Calculated properties

Ba3O6Sn2Sr in #164, electron carriers by HSE06 + SOC -> highest power factor over relaxation time (with a coefficient of at least 100 microvolt per K, 300 K) 7.2 ×10¹⁰ W/(m K² s)
AlNbO4 in #60, calculated at 600 K by r2SCAN -> frequency below which heat is carried in 100 nm grains (50%) 140 cm-1, frequency below which heat is carried in 100 nm grains (90%) 417 cm-1
CaLu2O4 in Pnma, electrons by r²SCAN + SOC -> highest power factor over relaxation time (300 K) 4.1 ×10¹⁰ W/(m K² s), highest power factor over relaxation time (600 K) 12 ×10¹⁰ W/(m K² s), highest power factor over relaxation time (900 K) 19 ×10¹⁰ W/(m K² s)
FeNiSb2Zr2 in #122 by r2SCAN -> vibrational free energy (50 K) 34 meV/atom, vibrational free energy (100 K) 31 meV/atom, vibrational free energy (200 K) 15 meV/atom, vibrational free energy (298 K) -11 meV/atom, vibrational free energy (600 K) -136 meV/atom, vibrational free energy (1000 K) -360 meV/atom